First-principles data

When gaseous W(PF3)2⁻ (doublet, anion of: bis(trifluorophosphine)tungsten) is calculated with ωB97M-V//ωB97X-D3(BJ), the E_elec(S = 3/2) − E_elec(S = 1/2) is 0.21 eV. When gaseous ZrClBr⁻ (doublet, anion of: bromochlorozirconium) is calculated with PBE0-D3(BJ)//ωB97X-D3(BJ) (remark: a ground state's spin is unsure), the E_elec(S = 3/2) − E_elec(S = 1/2) is -0.02 eV.